Simulation summary

a free-standing (111) film of 5 cation layers cut from cubic P-43m HfO2, at -1.5% biaxial strain, bare, held to its symmetry / one-shot HSE06 on r²SCAN+rVV10 orbitals and geometries (remark: not checked against measurements; keeps its phase only while its symmetry is held) / surface energy (mean of both faces, relative to the equally strained crystal): 0.99 J/m² / total energy minus that of the strain-free bulk P21/c structure: 462.2 meV per cation
Rh2Si (space group Pnma), (100) surface, outer planes as cut: Rh/Rh/Rh/Rh at depths of 0.0/0.7/1.0/1.7 Å, axes: 5.5 × 3.9 × 7.4 Å / RPBE//rev-vdW-DF2 (remark: not checked against measurements) / surface energy (at mid-range chemical potentials): 2.38 J/m²
a free-standing (100) film of 6 cation layers cut from monoclinic (P21/c) Hf0.5Zr0.5O2, Hf and Zr in alternate planes, with 1 × (O replaced by 2 Cl) on each face per 27 Å² cell / HSE06 on r²SCAN+rVV10 geometries (remark: not checked against measurements) / surface energy (mean of both faces, relative to the crystal and free HCl and H2O at 0 K): 0.99 J/m² / total energy referenced to the monoclinic (P21/c) bulk crystal and isolated HCl and H2O at T = 0 K: 282.8 meV per cation / ΔE per O → 2 Cl exchange vs. the bare slab (HCl in, H2O out, negative if favorable): -1.240 eV / absolute vacuum-level difference between the two surfaces: 0.00 eV / change in ionization potential relative to the bare film (from the bulk VBM, averaged over both surfaces): 1.21 eV
free-standing (01-11) film of 4 cation layers cut from hexagonal (P-3m1) La2O3, clean slab, indexed to a 3.9 × 3.9 × 6.1 Å bulk cell / r²SCAN on r²SCAN+rVV10 geometries (remark: not checked against measurements) / surface energy (mean of both faces): 0.75 J/m² / energy relative to the bulk hexagonal (P-3m1) phase: 318.8 meV per cation / absolute vacuum-level difference between the two surfaces: 0.00 eV
unsupported 6-cation-layer ZrO2 (110) slab cleaved from the tetragonal P42/nmc phase, reference cell for hkl: 3.6 × 3.6 × 5.2 Å, adsorbate loading per face: 3 H2O per 26 Å² / PBEsol on r²SCAN+rVV10 geometries (remark: the same calculation in r2SCAN+rVV10 missed its lab check) / surface energy (mean of both faces, relative to the crystal and free H2O at 0 K): -0.64 J/m² / adsorption energy per H2O relative to the bare film (negative if favorable): -1.356 eV
freestanding anatase (I41/amd) TiO2 (001) slab with 6 cation layers, 2×2 cell, with 1 × (O replaced by 2 F) on each face per 57 Å² cell / r²SCAN on r²SCAN+rVV10 geometries (remark: not checked against measurements) / surface energy (mean of both faces, relative to the crystal and free HF and H2O at 0 K): 0.54 J/m² / ΔE per O → 2 F exchange vs. the bare slab (HF in, H2O out, negative if favorable): -2.281 eV / absolute vacuum-level difference between the two surfaces: 0.00 eV
(10-11)-oriented WAl5 surface (space group P6_322), outer planes as cut: Al/Al/W/Al at depths of 0.0/0.3/0.6/1.0 Å / rev-vdW-DF2 (remark: not checked against measurements) / surface energy (at mid-range chemical potentials): 2.13 J/m² / surface energy (Al-poor limit): 2.08 J/m² / surface energy (Al-rich limit): 2.19 J/m²
substrate-free film of 6 cation layers cut parallel to (0001) from a wurtzite-type GaN crystal (P63mc), (2×2) surface cell of 35 Å², F⁻ added to the positive face and H⁺ to the negative face, 3 of each / PBEsol on r²SCAN+rVV10 geometries (remark: not checked against measurements) / surface energy (mean of both faces, relative to the crystal and free HF at 0 K): 0.17 J/m² / formation energy from bulk wurtzite (P63mc) and free HF molecules at 0 K: 30.5 meV per cation / HF adsorption energy per pair of charges placed on the faces, relative to the clean slab (negative if exothermic): -4.265 eV
unsupported (110) slab of rutile SnO2 (space group P42/mnm) containing 4 cation layers, clean slab with optimized in-plane lattice vectors, areas as cleaved / LDA on r²SCAN+rVV10 geometries (remark: not checked against measurements) / surface energy (mean of both faces): 1.32 J/m² / energy relative to bulk rutile (P42/mnm): 441.3 meV per cation / absolute vacuum-level difference between the two surfaces: 0.00 eV
(102)-oriented platinum monosilicide surface (space group Pnma), outer planes as cut: Si/Si/Pt/Si at depths of 0.0/0.1/0.3/0.4 Å, axes: 5.7 × 3.6 × 6.0 Å / optB88-vdW//rev-vdW-DF2 (remark: not checked against measurements) / surface energy (at mid-range chemical potentials): 1.83 J/m²
free-standing α-Al2O3(11-20) thin film (corundum, R-3c, 6 cation layers), indexed with a = 4.8 Å, b = 4.8 Å, c = 13.0 Å, clean slab biaxially strained by -2% / r²SCAN on r²SCAN+rVV10 geometries (remark: not checked against measurements) / surface energy (mean of both faces, relative to the equally strained crystal): 2.25 J/m² / energy relative to the bulk α (corundum, R-3c) phase without strain: 434.0 meV per cation / energy of the equally strained crystal that it was cut from relative to the bulk α (corundum, R-3c) phase without strain: 34.9 meV per cation / absolute vacuum-level difference between the two surfaces: 0.00 eV
free-standing (110) film of 5 cation layers cut from zinc blende (F-43m) ZnO, clean slab, indexed to a 4.5 × 4.5 × 4.5 Å bulk cell / r²SCAN on r²SCAN+rVV10 geometries (remark: not checked against measurements) / surface energy (mean of both faces): 1.16 J/m² / energy referenced to the bulk hexagonal wurtzite (P63mc) crystal: 441.0 meV per cation / energy of the crystal that it was cut from relative to the bulk wurtzite (P63mc) phase: 17.6 meV per cation / absolute vacuum-level difference between the two surfaces: 0.00 eV